Calculated properties

Calculations on Pt$_{16}$Pd$_4$As$_5$Se$_{11}$ in P1 with r2SCAN (remark: with spin-orbit coupling) yield an energy relative to the most stable decomposition products of 41 meV atom⁻¹. Calculations on CdTe$_3$ in Cc with r2SCAN+rVV10 yield an energy relative to the most stable decomposition products of 91 meV atom⁻¹. Calculations on AlZnCuAgSe$_4$ in I-4 with r2SCAN+rVV10 yield an energy relative to the most stable decomposition products of 56 meV atom⁻¹ and a total density of states (TDOS) at E$_F$ of 0.78 per eV per atom. Calculations on Ca2CdTe3 in P-3m1 with r2SCAN yield an energy relative to the most stable decomposition products of 85 meV atom⁻¹. With r2SCAN, we obtain for TiAuAl in F-43m an energy relative to the most stable decomposition products of 42 meV atom⁻¹. Calculations on Al$_{38}$MgSiSb$_{40}$ in P-42m with r2SCAN+rVV10 yield an energy relative to the most stable decomposition products of 24 meV atom⁻¹ and a total density of states (TDOS) at E$_F$ of 0.11 per eV per atom. Calculations on Be$_3$Hg$_2$Se$_3$ in Pmm2 with r2SCAN+rVV10 (remark: with spin-orbit coupling) yield an energy relative to the most stable decomposition products of 88 meV atom⁻¹. Calculations on Zr$_2$N in P4$_2$/mnm with r2SCAN yield an energy relative to the most stable decomposition products of -34 meV atom⁻¹ and a total density of states (TDOS) at E$_F$ of 0.43 per eV per atom. Calculations on SnP in I4mm with r2SCAN yield an energy relative to the most stable decomposition products of 41 meV atom⁻¹ and a total density of states (TDOS) at E$_F$ of 0.24 per eV per atom. With r2SCAN, we obtain for LaSc2O4 in Cmcm an energy relative to the most stable decomposition products of 71 meV atom⁻¹ and a total density of states (TDOS) at E$_F$ of 0.20 per eV per atom. With HSE06+D3, we obtain for InSmS$_3$ in Pnma an energy relative to the most stable decomposition products of 36 meV atom⁻¹. Calculations on Y$_{14}$N$_9$S$_5$ in R-3m with r2SCAN yield an energy relative to the most stable decomposition products of 2 meV atom⁻¹ and a total density of states (TDOS) at E$_F$ of 0.20 per eV per atom. With r2SCAN, we obtain for TiHf$_3$Pb$_4$O$_{12}$ in R3 (remark: with spin-orbit coupling) an energy relative to the most stable decomposition products of 36 meV atom⁻¹. With r2SCAN+U, we obtain for FeSbO$_4$ in Cmmm an energy relative to the most stable decomposition products of -75 meV atom⁻¹. Calculations on Pt$_2$SeS in P4$_2$/mcm with r2SCAN+rVV10 (remark: with spin-orbit coupling) yield an energy relative to the most stable decomposition products of 42 meV atom⁻¹. With r2SCAN+rVV10, we obtain for AuInO2 in R-3m (remark: with spin-orbit coupling) an energy relative to the most stable decomposition products of 54 meV atom⁻¹. With HSE06, we obtain for Li2AuAlAs2 in I-42d an energy relative to the most stable decomposition products of 37 meV atom⁻¹. Calculations on Li$_4$B$_3$C$_5$ in Pmm2 with r2SCAN yield an energy relative to the most stable decomposition products of 39 meV atom⁻¹ and a total density of states (TDOS) at E$_F$ of 0.07 per eV per atom. With r2SCAN, we obtain for TiGaLiGeO$_6$ in P1 an energy relative to the most stable decomposition products of 73 meV atom⁻¹. With r2SCAN, we obtain for ZrN in P63/mmc an energy relative to the most stable decomposition products of -92 meV atom⁻¹ and a total density of states (TDOS) at E$_F$ of 0.10 per eV per atom. With r2SCAN+U, we obtain for Cr$_3$Fe$_5$Bi$_8$O$_{24}$ in P1 an energy relative to the most stable decomposition products of 14 meV atom⁻¹. Calculations on SnMgO$_2$F$_2$ in Pmma with r2SCAN yield an energy relative to the most stable decomposition products of 37 meV atom⁻¹. With r2SCAN, we obtain for BeGa2SnAs4 in I-42m an energy relative to the most stable decomposition products of -1 meV atom⁻¹. Calculations on Bi$_2$CaSr$_6$F$_{10}$ in I4/mmm with r2SCAN yield an energy relative to the most stable decomposition products of 7 meV atom⁻¹.